compound  symmetry  case  functional  remark  result
orthorhombic AlLuPd  Pnma, No. 62  +3% uniaxial strain along [001], other dimensions held  DFT-HSE06  -  density of states within about 0.4 eV of the Fermi level 0.355 states/eV per atom; energy relative to the unstrained cell 7.167 meV/atom; uniaxial stress, positive in tension 3.847 GPa
orthorhombic AgCu2GaS4  Pmn2_1, No. 31  -1% uniaxial strain along [001]  DFT-r2SCAN  -  density of states within about 0.4 eV of the Fermi level 0.665 states/eV per atom; energy relative to the unstrained cell 0.599 meV/atom; uniaxial stress, positive in tension -0.971 GPa
monoclinic Bi2CoCu4Pd5  Cm, No. 8  -  DFT-PBEsol  -  density of states within about 0.4 eV of the Fermi level 0.666 states/eV per atom; spin polarisation near the Fermi level -40.91 %; largest spin moment on one atom 1.869 μB
monoclinic Co3Ge2Ni3Si4  Pm, No. 6  at 8 GPa  DFT-r2SCAN  doubtful: the average over energy may be far from the value at the Fermi level itself, and can even change the other way  density of states within about 0.4 eV of the Fermi level 0.478 states/eV per atom
monoclinic K2RbS6Yb3  C2/m, No. 12  -  DFT-HSE06  doubtful: a missing or small moment may come from starting with too little spin, or none  density of states within about 0.4 eV of the Fermi level 0.596 states/eV per atom
WTa3Te8  P-6m2  at 8 GPa  DFT (LDA)  -  density of states within about 0.4 eV of the Fermi level 0.607 states/eV per atom
monoclinic Ir8Ni3  C2/m, No. 12  +1.5% uniaxial strain along [001], other dimensions held  optB88-vdW  -  density of states within about 0.4 eV of the Fermi level 1.240 states/eV per atom
trigonal ordered In0.625Ga0.375Te  P3m1, No. 156  on the lattice of In5Ga3Se8  DFT (LDA)  -  density of states within about 0.4 eV of the Fermi level 0.070 states/eV per atom